Computed values

Task: estimate the DFT (PBEsol) result for Ba5Ta3NbO15 (P3m1).
Answer: hole mass (harmonic mean over directions) 1.469 m_e and energy of mixing from Ba5Ta4O15 and Ba5Nb4O15 in the P-3m1 structure -4.027 meV/atom

Q: What does OFR2 give for NbWS2Se2 (Cm)?
A: The density of states within about 0.4 eV of the Fermi level is 0.425 states/eV per atom.

Task: estimate the EAM (force field) result for Ti4FePd3 (P4/mmm).
Answer: volume 16.0 Å³ per atom

Task: estimate the r2SCAN meta-GGA result for Pt-site Al (AlPt) in BaPt (P63/mmc) (6.25% Al-doped).
Answer: lattice constant a 5.124 Å, lattice constant c 5.437 Å, mean distance from the doped site to its 2 nearest neighbours 2.509 Å and change in volume per atom 1.564 %